Q: What does LAK on r2SCAN geometries give for an In atom (bonded to 5 O and 1 H; to 5 O without the defect; 1.90 Å from the defect) at interstitial H (charge -1; as H on metal; nearest metals Zn at 1.8 Å, In at 1.9 Å, Zn at 2.8 Å, Ga at 3.0 Å and Zn at 3.2 Å) in amorphous phase of In-Ga-Zn-O with 1:2:1 cation stoichiometry (remark: such values missed their lab check, which had only other elements; a learned potential made the glass; usually not the lowest form at this charge; includes a lasting rearrangement of the glass)?
A: The quadrupole coupling C_Q of ¹¹⁵In is -201 MHz.

Task: estimate the LAK on r2SCAN geometries result for an In atom (bonded to 5 O at 2.03 to 2.29 Å) in amorphous indium-gallium oxide (1:2 In:Ga) (defect-free, quenched sample 1) (remark: such values missed their lab check, which had only other elements; a learned potential made the glass).
Answer: quadrupole coupling C_Q of ¹¹⁵In 352 MHz

Q: What does LAK on r2SCAN geometries give for an In atom (bonded to 5 O; 3.92 Å from the defect) at an O vacancy holding two H (charge 0; as two H on metals; the missing O was bonded to 2 In and 1 Ga; nearest metals In at 2.0 Å, Ga at 2.0 Å, In at 2.9 Å, Ga at 3.6 Å and Ga at 3.9 Å) in InGaZnO₄ with an amorphous structure (remark: such values missed their lab check, which had only other elements; a learned potential made the glass; includes a lasting rearrangement of the glass)?
A: The quadrupole coupling C_Q of ¹¹⁵In is -145 MHz.

Task: estimate the DFT (r2SCAN) result for an In atom (bonded to 6 O at 2.09 to 2.34 Å) in amorphous In-Ga oxide (In:Ga = 1:1) (defect-free, quenched sample 3) (remark: such values missed their lab check, which had only other elements; a learned potential made the glass).
Answer: quadrupole coupling C_Q of ¹¹⁵In -199 MHz and field-gradient asymmetry η 0.76

Task: estimate the HSE06 on r2SCAN geometries result for an In atom (bonded to 5 O at 2.08 to 2.16 Å) in amorphous In-Ga-Zn oxide (In:Ga:Zn = 1:3:2) (defect-free, quenched sample 7) (remark: such values missed their lab check, which had only other elements; a learned potential made the glass).
Answer: quadrupole coupling C_Q of ¹¹⁵In 274 MHz

Q: What does LAK on r2SCAN geometries give for an In atom (bonded to 5 O; 3.26 Å from the defect) at interstitial H (charge +1; as a hydroxyl; nearest metals Zn at 2.6 Å, In at 2.7 Å, Zn at 2.8 Å, In at 2.9 Å and In at 3.2 Å) in amorphous In-Zn oxide (In:Zn = 5:1) (remark: such values missed their lab check, which had only other elements; a learned potential made the glass)?
A: The quadrupole coupling C_Q of ¹¹⁵In is -253 MHz.

Task: estimate the HSE06 on r2SCAN geometries result for an In atom (bonded to 5 O; 3.89 Å from the defect) at interstitial H (charge -1; as H on metal; nearest metals Ga at 1.8 Å, In at 2.1 Å, Zn at 2.6 Å, Zn at 2.7 Å and In at 3.0 Å) in amorphous phase of In-Ga-Zn-O with 2:1:1 cation stoichiometry (remark: such values missed their lab check, which had only other elements; a learned potential made the glass; usually not the lowest form at this charge).
Answer: quadrupole coupling C_Q of ¹¹⁵In 318 MHz

Q: What does DFT (r2SCAN) give for an In atom (bonded to 5 O and 1 H; to 6 O without the defect; 1.90 Å from the defect) at interstitial H (charge -1; as H on metal; nearest metals Ga at 1.7 Å, In at 1.9 Å, Zn at 2.2 Å, Ga at 3.0 Å and In at 3.4 Å) in amorphous phase of In-Ga-Zn-O with 3:1:2 cation stoichiometry (remark: such values missed their lab check, which had only other elements; a learned potential made the glass; the structure isn't a minimum in HSE06; usually not the lowest form at this charge)?
A: The quadrupole coupling C_Q of ¹¹⁵In is 156 MHz and the field-gradient asymmetry η is 0.74.